{"compound": "tetragonal Fe₂AsI", "space_group": "P4mm, #99", "system": "ultrathin sheet, layer number N = 1", "method": "PBE+D3(BJ)", "mean nearest-neighbour (NN) spacing [Å]": 2.503, "z_max − z_min of the atomic positions [Å]": 3.698, "a [Å]": 3.584}
{"compound": "tetragonal Cu₂Zn(1 0 0)", "space_group": "I4/mmm, #139", "system": "5.3-Å-thick slab", "method": "DFT (PBEsol)", "mean nearest-neighbour (NN) spacing [Å]": 2.446, "z_max − z_min of the slab's atomic positions [Å]": 3.884, "minimum nearest-neighbour distance [Å]": 2.399}
{"compound": "NbMoSi4", "space_group": "Cmmm", "system": "(100) surface, 9.2 Å film", "method": "DFT (PBE)", "mean nearest-neighbour (NN) spacing [Å]": 2.595, "z_max − z_min of the slab's atomic positions [Å]": 7.028, "minimum nearest-neighbour distance [Å]": 2.539}
{"compound": "trigonal Ti₂S₂Se", "space_group": "P3̄m1, #164", "system": "ultrathin sheet, layer number N = 1", "method": "PBE+D3(BJ)", "mean nearest-neighbour (NN) spacing [Å]": 2.338, "z_max − z_min of the atomic positions [Å]": 6.747, "a [Å]": 3.631}
{"compound": "trigonal Cd₂SSe(112̄0)", "space_group": "P3m1, #156", "system": "8.6-Å-thick slab", "method": "DFT (PBE)", "mean nearest-neighbour (NN) spacing [Å]": 2.548, "z_max − z_min of the slab's atomic positions [Å]": 7.045, "minimum nearest-neighbour distance [Å]": 2.483}
{"compound": "rhombohedral MnBiSbTe₄", "space_group": "R3m, #160", "system": "ultrathin sheet, layer number N = 1", "method": "PBE+D3(BJ)", "mean nearest-neighbour (NN) spacing [Å]": 2.944, "z_max − z_min of the atomic positions [Å]": 10.74, "a [Å]": 4.224}
{"compound": "tetragonal LaRh₂B₂C(1 0 0)", "space_group": "I4/mmm, #139", "system": "3.9-Å-thick slab", "method": "DFT (PBEsol)", "mean nearest-neighbour (NN) spacing [Å]": 1.855, "z_max − z_min of the slab's atomic positions [Å]": 1.853, "minimum nearest-neighbour distance [Å]": 1.475}
{"compound": "FeNiSi2", "space_group": "P21", "system": "(001) surface, 8.9 Å film", "method": "DFT (PBE)", "remark": "doubtful", "mean nearest-neighbour (NN) spacing [Å]": 2.282, "z_max − z_min of the slab's atomic positions [Å]": 8.145, "minimum nearest-neighbour distance [Å]": 2.234}
{"compound": "KCl(1 1 0)", "system": "11.0-Å-thick slab", "method": "DFT (r2SCAN)", "mean nearest-neighbour (NN) spacing [Å]": 3.087, "z_max − z_min of the slab's atomic positions [Å]": 8.815, "minimum nearest-neighbour distance [Å]": 3.062}
{"compound": "MnP-type IrSi(1 0 0)", "system": "11.1-Å-thick slab", "method": "DFT (PBE)", "mean nearest-neighbour (NN) spacing [Å]": 2.395, "z_max − z_min of the slab's atomic positions [Å]": 10.03, "minimum nearest-neighbour distance [Å]": 2.362}
{"compound": "monoclinic Hf₃Se₅Te", "space_group": "Cm, #8", "system": "ultrathin sheet, 2L", "method": "PBE+D3(BJ)", "mean nearest-neighbour (NN) spacing [Å]": 2.684, "z_max − z_min of the atomic positions [Å]": 9.696, "average spacing between neighboring layers [Å]": 6.247}
{"compound": "trigonal ScGaS₃", "space_group": "P3m1, #156", "system": "ultrathin sheet, 2L", "method": "PBE+D3(BJ)", "mean nearest-neighbour (NN) spacing [Å]": 2.350, "z_max − z_min of the atomic positions [Å]": 15.10, "average spacing between neighboring layers [Å]": 9.053}
{"compound": "tetragonal TiVO₄(1 0 0)", "space_group": "P4̄2₁m, #113", "system": "4.6-Å-thick slab", "method": "DFT (PBEsol)", "mean nearest-neighbour (NN) spacing [Å]": 1.791, "z_max − z_min of the slab's atomic positions [Å]": 4.244, "minimum nearest-neighbour distance [Å]": 1.765}
{"compound": "InAl2Sb3", "space_group": "P3m1", "system": "(11-20) surface, 8.8 Å film", "method": "DFT-LDA", "mean nearest-neighbour (NN) spacing [Å]": 2.655, "z_max − z_min of the slab's atomic positions [Å]": 7.530, "minimum nearest-neighbour distance [Å]": 2.621}
{"compound": "WMo2ReS8", "space_group": "Pm", "system": "sheet, 1 layer", "method": "PBE+D3(BJ)", "mean nearest-neighbour (NN) spacing [Å]": 2.401, "z_max − z_min of the atomic positions [Å]": 3.169, "a [Å]": 3.162, "b lattice parameter [Å]": 10.87}
{"compound": "NbSe2", "space_group": "P63/mmc", "system": "sheet, 3 layers", "method": "PBE+D3(BJ)", "mean nearest-neighbour (NN) spacing [Å]": 2.596, "z_max − z_min of the atomic positions [Å]": 16.05, "average spacing between neighboring layers [Å]": 6.336}
{"compound": "orthorhombic SiCO₄(1 1 0)", "space_group": "C222₁, #20", "system": "13.3-Å-thick slab", "method": "DFT (PBEsol)", "mean nearest-neighbour (NN) spacing [Å]": 1.397, "z_max − z_min of the slab's atomic positions [Å]": 14.15, "minimum nearest-neighbour distance [Å]": 1.196}
{"compound": "eta2-AlCu(1 0 0)", "space_group": "C2/m, #12", "system": "8.8-Å-thick slab", "method": "DFT (PBEsol)", "mean nearest-neighbour (NN) spacing [Å]": 2.452, "z_max − z_min of the slab's atomic positions [Å]": 7.340, "minimum nearest-neighbour distance [Å]": 2.416}
{"compound": "cubic Ag2O", "space_group": "Pn-3m", "system": "(111) surface, 10.9 Å film", "method": "DFT (PBEsol)", "mean nearest-neighbour (NN) spacing [Å]": 2.040, "z_max − z_min of the slab's atomic positions [Å]": 9.468, "minimum nearest-neighbour distance [Å]": 2.012}
{"compound": "orthorhombic PdNiSi₂(1 0 0)", "space_group": "Pmn2₁, #31", "system": "5.1-Å-thick slab", "method": "DFT (PBEsol)", "mean nearest-neighbour (NN) spacing [Å]": 2.279, "z_max − z_min of the slab's atomic positions [Å]": 3.410, "minimum nearest-neighbour distance [Å]": 2.224}
{"compound": "trigonal Ca₂Zn₂S₃Se(112̄0)", "space_group": "P3m1, #156", "system": "4.2-Å-thick slab", "method": "DFT (PBE)", "mean nearest-neighbour (NN) spacing [Å]": 2.427, "z_max − z_min of the slab's atomic positions [Å]": 2.487, "minimum nearest-neighbour distance [Å]": 2.226}
{"compound": "orthorhombic Ta₂NbGe₆(0 0 1)", "space_group": "C222, #21", "system": "6.8-Å-thick slab", "method": "DFT (PBE)", "mean nearest-neighbour (NN) spacing [Å]": 2.662, "z_max − z_min of the slab's atomic positions [Å]": 4.883, "minimum nearest-neighbour distance [Å]": 2.591}
{"compound": "MgGeN2", "space_group": "R3m", "system": "(11-20) surface, 4.8 Å film", "method": "DFT (PBEsol)", "mean nearest-neighbour (NN) spacing [Å]": 1.840, "z_max − z_min of the slab's atomic positions [Å]": 3.558, "minimum nearest-neighbour distance [Å]": 1.730}
{"compound": "θ-TaN(112̄0)", "space_group": "P6̄m2, #187", "system": "7.4-Å-thick slab", "method": "DFT (PBE)", "mean nearest-neighbour (NN) spacing [Å]": 2.152, "z_max − z_min of the slab's atomic positions [Å]": 5.719, "minimum nearest-neighbour distance [Å]": 2.064}
{"compound": "Pt2GeSi", "space_group": "Pmn21", "system": "(100) surface, 3.6 Å film", "method": "DFT-LDA", "mean nearest-neighbour (NN) spacing [Å]": 2.421, "z_max − z_min of the slab's atomic positions [Å]": 2.963, "minimum nearest-neighbour distance [Å]": 2.385}
{"compound": "HfTiO₄", "system": "thin (100)-oriented layer, roughly 8 Å in thickness, outermost O sites occupied by S", "method": "DFT (PBEsol)", "mean nearest-neighbour (NN) spacing [Å]": 1.935, "z_max − z_min of the atomic positions [Å]": 8.599, "separation between a replacement atom and the closest atom in the rest of the thin film [Å]": 2.429}
{"compound": "HfB₂", "system": "thin (112̄0)-oriented layer, roughly 8 Å in thickness, outermost Hf sites occupied by Lu", "method": "DFT (PBEsol)", "mean nearest-neighbour (NN) spacing [Å]": 1.977, "z_max − z_min of the atomic positions [Å]": 6.776, "separation between a replacement atom and the closest atom in the rest of the thin film [Å]": 2.579}
{"compound": "CuPt-type InAlP₂(112̄0)", "system": "12.1-Å-thick slab", "method": "DFT (PBE)", "mean nearest-neighbour (NN) spacing [Å]": 2.412, "z_max − z_min of the slab's atomic positions [Å]": 10.90, "minimum nearest-neighbour distance [Å]": 2.346}
{"compound": "monoclinic In₂Ge₂O₇(1 1 0)", "system": "15.7-Å-thick slab", "method": "DFT (PBEsol)", "mean nearest-neighbour (NN) spacing [Å]": 1.827, "z_max − z_min of the slab's atomic positions [Å]": 15.07, "minimum nearest-neighbour distance [Å]": 1.728}
{"compound": "RuFeCTe", "space_group": "Pmn21", "system": "sheet, 2 layers", "method": "PBE+D3(BJ)", "mean nearest-neighbour (NN) spacing [Å]": 2.175, "z_max − z_min of the atomic positions [Å]": 13.92, "average spacing between neighboring layers [Å]": 8.112}
{"compound": "trigonal ScGaN₂(112̄0)", "space_group": "P3m1, #156", "system": "10.1-Å-thick slab", "method": "DFT (PBEsol)", "mean nearest-neighbour (NN) spacing [Å]": 1.947, "z_max − z_min of the slab's atomic positions [Å]": 8.637, "minimum nearest-neighbour distance [Å]": 1.858}
{"compound": "4H-Cu", "space_group": "P63/mmc", "system": "(0001) surface, 6.2 Å film", "method": "DFT (PBEsol)", "mean nearest-neighbour (NN) spacing [Å]": 2.498, "z_max − z_min of the slab's atomic positions [Å]": 4.057, "minimum nearest-neighbour distance [Å]": 2.498}